## α-cristobalite SiO2(101) at a hydroxyl coverage of 4.9 nm⁻² (one OH per silanol Si), reaction O-H* + O-Mg(C5H5)* → (O)2Mg* + CpH (later ligand exchange; following O-H* + MgCp2 → O-Mg(C5H5)* + CpH; the grafted Mg is bonded to one O and one OH of the surface), calculated in a cell of 1.63 square nanometers
HSE06-D3(BJ)//r²SCAN+rVV10 results
remark: may be largely strain
calculated E_LUMO − E_HOMO of the thin slab after the step (surface states counted, any volatile product removed): 6.39 eV
highest occupied level of the slab relative to the vacuum level after the reaction and removal of any gaseous product: -7.94 eV
E_LUMO − E_vac of the slab after reaction, with any gaseous byproduct removed: -1.56 eV

## a-Si3N4 slab carrying 4.3 F and 4.3 NH per nm² of surface, etch step (*N)2(*NH)SiF + H2O(g) → (*N)(*NH)SiF(OH) + *NH (H2O breaking the Si-N back bond (to *N)), Si site with initial bond lengths Si-F 1.59 Å and Si-N 1.69, 1.80, 1.84 Å, breaking the 1.84 Å bond, 1.16 nm² cell
HSE06-D3(BJ)//r²SCAN+rVV10 results
remark: its edge-sharing tetrahedra may be unusually reactive; one patch of a glass that a learned potential made; one site of one small amorphous model; the surface is metastable, as it has a lower form
calculated energy gap Eg of the thin slab with its surface states after reaction, before product desorption: 5.09 eV

## Ge(100)-(2×1):H with one H per dimer atom, etch step (*Ge)Ge(OH)3 + H2O(g) + NH3(g) → *GeH + Ge(OH)4(g) + NH3(g) (H2O breaking the last Ge-Ge back bond, with NH3 as the proton's relay; once the site has reacted with 2 H2O), computational cell spanning 1.28 nm² in the surface plane
HSE06-D3(BJ)//r²SCAN+rVV10 results
remark: its k-points omit Γ, so the gap may be too wide
calculated Eg of the thin slab before reaction, surface states included: 1.86 eV
highest occupied level of the slab relative to the vacuum level before reaction: -5.09 eV
slab LUMO energy vs. vacuum before the reaction step: -3.23 eV

## hydroxylated α-Al2O3 (0001) with a bridging OH density of 15.3 nm⁻², reaction O-Al(OMe)2* + H2O → O-Al(OH)(OMe)* + MeOH (co-reactant's ligand exchange; following O-H* + Al(OMe)3 → O-Al(OMe)2* + MeOH; the grafted Al is bonded to one O and two OH of the surface), calculated in a cell of 1.37 square nanometers
HSE06-D3(BJ)//r²SCAN+rVV10 results
calculated thin-slab Eg including surface states prior to reaction: 5.63 eV
highest occupied level of the slab relative to the vacuum level before the reaction: -6.50 eV
energy of the slab's lowest unoccupied state relative to the vacuum level before reaction: -0.87 eV
calculated electronic gap of the thin slab model with its surface states in the TS structure: 5.53 eV
calculated E_LUMO − E_HOMO of the thin slab after the step (surface states counted, any volatile product removed): 5.61 eV
highest occupied level of the slab relative to the vacuum level after the reaction and removal of any gaseous product: -6.47 eV